1. TiTa$_{2}$NiSi$_{4}$ (space group Pm): DFT-PBEsol volumetric mass density 8.407 g/cc, average distance from each atom to its closest neighbor 2.399 Å, lattice parameter a 4.897 Å, b-axis length 3.697 Å, unit-cell parameter c 6.447 Å, ∠(a, c) of the conventional cell 100.6 deg
2. Sc$_{4}$HfNi$_{5}$ (space group P4/mmm): DFT-r2SCAN volumetric mass density 6.886 g/cc, average distance from each atom to its closest neighbor 2.710 Å, lattice parameter a 3.145 Å, unit-cell parameter c 15.89 Å, ⟨d⟩ from the Hf site to its 8 NNs 2.665 Å